Ag2MnGeSe4 (space group Pmn21, #31) by r²SCAN+rVV10 and PBEsol+U => electronic part of the relative permittivity (εel) 9.30, ionic dielectric constant 2.17, real part of the refractive index 3.05, birefringence Δn 0.055, sub-gap reflectivity R 0.256, αe 35.1 Å³ per formula unit
Ba(PF6)F (space group P-1, #2) by HSE06 => electronic part of the relative permittivity (εel) 2.06, real part of the refractive index 1.44, birefringence Δn 0.034, sub-gap reflectivity R 0.032, αe 7.55 Å³ per formula unit
LaAl(PO4)2 (space group P-3, #147) by r2SCAN => electronic part of the relative permittivity (εel) 3.07, ionic dielectric constant 13.1, real part of the refractive index 1.75, birefringence Δn 0.029, sub-gap reflectivity R 0.074, αe 13.5 Å³ per formula unit
GdBi2O4Br (space group P4/mmm, #123) by HSE06 => electronic part of the relative permittivity (εel) 5.19, real part of the refractive index 2.28, birefringence Δn 0.164, sub-gap reflectivity R 0.152, αe 19.7 Å³ per formula unit
BaZnSiO4 (space group P63) by r2SCAN => electronic part of the relative permittivity (εel) 3.01, real part of the refractive index 1.74, birefringence Δn 0.015, sub-gap reflectivity R 0.072, αe 9.99 Å³ per formula unit, highest infrared-active longitudinal optical mode frequency 989 1/cm
Sr2AlRuO6 (space group Fm-3m) by HSE06 => electronic part of the relative permittivity (εel) 5.17, real part of the refractive index 2.27, birefringence Δn 0.000, sub-gap reflectivity R 0.151, αe 15.8 Å³ per formula unit
Co(HSeO3)2·2H2O (space group P21/c, #14) by r²SCAN+U+rVV10 and HSE06 => electronic part of the relative permittivity (εel) 2.90, ionic dielectric constant 2.82, real part of the refractive index 1.70, birefringence Δn 0.105, sub-gap reflectivity R 0.068, αe 15.9 Å³ per formula unit
ZrSb(PO4)3 (space group R3c, #161) by HSE06 => electronic part of the relative permittivity (εel) 2.67, real part of the refractive index 1.64, birefringence Δn 0.024, sub-gap reflectivity R 0.058, αe 20.9 Å³ per formula unit
AgCrSnSe2S2 (space group Imm2, #44) by HSE06 => electronic part of the relative permittivity (εel) 8.63, real part of the refractive index 2.94, birefringence Δn 0.058, sub-gap reflectivity R 0.242, αe 26.7 Å³ per formula unit
Cs3NpO2Cl4 (space group C2/c, #15) by HSE06 => electronic part of the relative permittivity (εel) 2.60, real part of the refractive index 1.61, birefringence Δn 0.026, sub-gap reflectivity R 0.055, αe 26.0 Å³ per formula unit
TeS (space group P212121, #19) by HSE06 => electronic part of the relative permittivity (εel) 7.67, real part of the refractive index 2.77, birefringence Δn 0.654, sub-gap reflectivity R 0.220, αe 10.6 Å³ per formula unit
Li2CoCl4 (space group P2/m, #10) by HSE06 => electronic part of the relative permittivity (εel) 3.01, real part of the refractive index 1.73, birefringence Δn 0.081, sub-gap reflectivity R 0.072, αe 12.8 Å³ per formula unit
Ca6N2Te3 (space group R-3c, #167) by HSE06 => electronic part of the relative permittivity (εel) 5.81, real part of the refractive index 2.41, birefringence Δn 0.056, sub-gap reflectivity R 0.171, αe 39.7 Å³ per formula unit
CaFe2O4-type strontium yttrium oxide by HSE06 => electronic part of the relative permittivity (εel) 3.67, real part of the refractive index 1.92, birefringence Δn 0.044, sub-gap reflectivity R 0.099, αe 11.5 Å³ per formula unit
SrLaAsTe (space group R3m, #160) by HSE06 => electronic part of the relative permittivity (εel) 7.90, real part of the refractive index 2.81, birefringence Δn 0.153, sub-gap reflectivity R 0.226, αe 22.0 Å³ per formula unit
orthorhombic indium tungstate by HSE06 => electronic part of the relative permittivity (εel) 2.72, real part of the refractive index 1.65, birefringence Δn 0.022, sub-gap reflectivity R 0.060, αe 27.7 Å³ per formula unit
RbTlF4 (space group Pbcm, #57) by HSE06 => electronic part of the relative permittivity (εel) 2.26, real part of the refractive index 1.50, birefringence Δn 0.006, sub-gap reflectivity R 0.041, αe 7.71 Å³ per formula unit
ZnV3O8 (space group Cm, #8) by HSE06 => electronic part of the relative permittivity (εel) 6.05, real part of the refractive index 2.46, birefringence Δn 0.280, sub-gap reflectivity R 0.178, αe 20.6 Å³ per formula unit
stannum indium sulfide (In4SnS8) (space group R3m, #160) by HSE06 => electronic part of the relative permittivity (εel) 6.23, real part of the refractive index 2.50, birefringence Δn 0.045, sub-gap reflectivity R 0.183, αe 46.9 Å³ per formula unit
NaCaVO4 (space group Cmcm, #63) by HSE06 => electronic part of the relative permittivity (εel) 2.97, real part of the refractive index 1.72, birefringence Δn 0.092, sub-gap reflectivity R 0.071, αe 9.19 Å³ per formula unit
Mg4MnTe5 (space group I-4, #82) by HSE06 => electronic part of the relative permittivity (εel) 5.15, real part of the refractive index 2.27, birefringence Δn 0.000, sub-gap reflectivity R 0.151, αe 45.7 Å³ per formula unit
nickel stannate (NiSnO3) (space group R-3, #148) by r²SCAN+U and HSE06 => electronic part of the relative permittivity (εel) 4.20, ionic dielectric constant 5.83, real part of the refractive index 2.05, birefringence Δn 0.035, sub-gap reflectivity R 0.118, αe 6.88 Å³ per formula unit
Ca5Co2Sc2O12 (space group C2, #5) by HSE06 => electronic part of the relative permittivity (εel) 4.31, real part of the refractive index 2.08, birefringence Δn 0.275, sub-gap reflectivity R 0.122, αe 32.0 Å³ per formula unit
Bi(SO3)F (space group P21/m, #11) by r2SCAN => electronic part of the relative permittivity (εel) 3.32, ionic dielectric constant 13.8, real part of the refractive index 1.82, birefringence Δn 0.215, sub-gap reflectivity R 0.085, αe 10.8 Å³ per formula unit
Ti2V4O9 (space group P-3c1, #165) by HSE06 => electronic part of the relative permittivity (εel) 9.17, real part of the refractive index 3.03, birefringence Δn 1.115, sub-gap reflectivity R 0.254, αe 27.0 Å³ per formula unit
MgCd3Se4 (space group P-43m) by r²SCAN and r²SCAN+rVV10 => electronic part of the relative permittivity (εel) 5.76, ionic dielectric constant 3.10, real part of the refractive index 2.40, birefringence Δn 0.000, sub-gap reflectivity R 0.169, αe 32.5 Å³ per formula unit
CaH2P4O12 (space group P21/c, #14) by HSE06 => electronic part of the relative permittivity (εel) 2.28, real part of the refractive index 1.51, birefringence Δn 0.029, sub-gap reflectivity R 0.041, αe 17.5 Å³ per formula unit
Ba4CaMn2MoO12 (space group R3m, #160) by HSE06 => electronic part of the relative permittivity (εel) 4.19, real part of the refractive index 2.05, birefringence Δn 0.148, sub-gap reflectivity R 0.118, αe 35.4 Å³ per formula unit
protactinium tetrabromide (PaBr4) (space group I41/amd, #141) by r²SCAN+rVV10 and HSE06 (remark: has imaginary modes) => electronic part of the relative permittivity (εel) 4.39, ionic dielectric constant 7.80, real part of the refractive index 2.10, birefringence Δn 0.152, sub-gap reflectivity R 0.125, αe 19.8 Å³ per formula unit
Ga2Al2GeO8 (space group C2/m, #12) by r2SCAN => electronic part of the relative permittivity (εel) 3.31, ionic dielectric constant 5.67, real part of the refractive index 1.82, birefringence Δn 0.061, sub-gap reflectivity R 0.085, αe 13.9 Å³ per formula unit
CaAgZnF6 (space group P42nm, #102) by HSE06 => electronic part of the relative permittivity (εel) 2.52, real part of the refractive index 1.59, birefringence Δn 0.042, sub-gap reflectivity R 0.052, αe 10.0 Å³ per formula unit
HgZnTe2 (space group Pmn21, #31) by r²SCAN and r²SCAN+rVV10 => electronic part of the relative permittivity (εel) 9.89, ionic dielectric constant 4.61, real part of the refractive index 3.15, birefringence Δn 0.092, sub-gap reflectivity R 0.268, αe 22.3 Å³ per formula unit